Simulation summary

Formula & Space group & Case & Method & Remark & Formation energy from the elements [eV/atom] & experimental value \\
\hline
PdZnO2 & No. 166 & - & DFT-PBEsol & - & -0.81 & - \\
CoNiInSb & No. 31 & - & DFT-PBEsol & - & -0.11 & - \\
HfZrSi2Se8 & No. 82 & - & vdW-DF-C09 & doubtful: it includes the strain energy of another functional's geometry & -0.72 & - \\
Sr2Ag2PBi & No. 156 & - & DFT-r2SCAN & - & -0.74 & - \\
BaSrPb4 & P2/m & 1 + 1 superlattice & DFT (LDA) & - & -0.50 & - \\
Cu6InSn & No. 129 & 2/2 superlattice & r2SCAN+D3(BJ) & doubtful: it includes the strain energy of another functional's geometry & 0.03 & - \\
NbCoSi & No. 62 & - & DFT-r2SCAN & - & -0.71 & - \\
SnGeSTe & No. 160 & - & WC & doubtful: it includes the strain energy of another functional's geometry & -0.26 & - \\
GeBi2S2Te2 & No. 44 & - & DFT-r2SCAN & - & -0.16 & - \\
TiWCoAg & Pm & - & DFT-PBEsol & - & 0.12 & - \\
Pb3SnSe4 & No. 12 & - & DFT-HSE06 & - & -0.56 & - \\
Ti2C & No. 164 & - & PBEsol+D3(BJ)-ATM & - & -0.67 & - \\
ScTiCuAl3 & No. 187 & 2/2 superlattice & DFT-PBEsol & - & -0.38 & - \\
Nb4Mn3Fe & No. 47 & - & PET-OMat-S (machine-learned potential) & - & -0.11 & - \\
In2AsP & P4/nmm & 2 + 2 superlattice & DFT-HSE06 & doubtful: it includes the strain energy of another functional's geometry & -0.04 & - \\
Sc2TeSe & No. 160 & - & DFT-PBEsol & - & -1.47 & - \\
Pd2AgAl & No. 123 & - & SG4 & doubtful: it includes the strain energy of another functional's geometry & -0.60 & - \\
FeCoNi2 & No. 123 & - & DFT-r2SCAN & - & -0.11 & - \\
NaCuMnSe2 & No. 156 & - & BEEF-vdW & - & -0.62 & - \\
NbMoC2 & No. 194 & - & PET-OMat-S (machine-learned potential) & - & -0.11 & - \\
VIr2Si3 & No. 160 & - & mBEEF & doubtful: it includes the strain energy of another functional's geometry & -0.57 & - \\
chalcopyrite ZnSnAs2 & No. 122 & - & DFT-HSE06 & - & -0.27 & formation enthalpy = -58.6 kJ/mol, or -0.152 eV/atom \\
YCo2Si & Cmcm & - & DFT-HSE06 & doubtful: it includes the strain energy of another functional's geometry & -0.32 & - \\
TaWRh4Ni2 & Cm & 2 + 2 superlattice & DFT-HSE06 & - & -0.41 & - \\